First-principles data

dissociation of adsorbed H2O to adsorbed OH and H on Mo(110) with 2.3 preadsorbed acetylacetonate ligands per nm², 1.75 nm² cell, acac: acetylacetonate
functional: optB88-vdW//rev-vdW-DF2
remark: the same calculation in rev-vdW-DF2 missed its lab check on clean surfaces' barriers; the layer rearranges into a lower form than its reference; the layer has a lower arrangement that the search missed; the barrier may be too high, as the path starts above the reactants' lowest state
reverse activation barrier from the separately adsorbed products: 1.81 eV